Calculated properties

1. LiMnCuGa (space group F-43m, cubic): r2SCAN E_f -0.22 eV per atom
2. TlGeSe3 (space group Aea2, orthorhombic): r2SCAN E_f -0.34 eV per atom
3. MgSn2VO6 (space group R3, rhombohedral): r2SCAN+U E_f -2.20 eV per atom
4. Cu2RuO6 (space group P2_1/m, monoclinic): r2SCAN E_f -0.67 eV per atom
5. WFe2B4 (space group Immm): r2SCAN E_f -0.26 eV per atom
6. CuMoO3 (space group P1): r2SCAN E_f -1.62 eV per atom
7. SrInAlO4 (space group Pnma, orthorhombic): r2SCAN E_f -2.71 eV per atom
8. Ba2Mn3Sb2O2 (space group I4/mmm, tetragonal): r2SCAN E_f -1.50 eV per atom
9. MnCrTh2S6 (space group P21/c): r2SCAN E_f -1.78 eV per atom
10. Ti2NiGe2 (space group P2_1/m, monoclinic): r2SCAN E_f -0.64 eV per atom
11. BiSbF (space group C2/m, monoclinic): r2SCAN+rVV10 E_f -1.15 eV per atom
12. ZnInTe (space group I4/mmm, tetragonal): r2SCAN+rVV10 E_f -0.10 eV per atom
13. Mg2Hf3Ta2N8H2 (space group P-3m1, trigonal): r2SCAN E_f -1.40 eV per atom
14. Ta3B (space group Pmmm, orthorhombic): r2SCAN E_f -0.44 eV per atom
15. SrCuO2 (space group P6/mmm, hexagonal): r2SCAN E_f -1.62 eV per atom
16. Sn2BiF (space group P2_1/m, monoclinic): r2SCAN+rVV10 E_f -0.85 eV per atom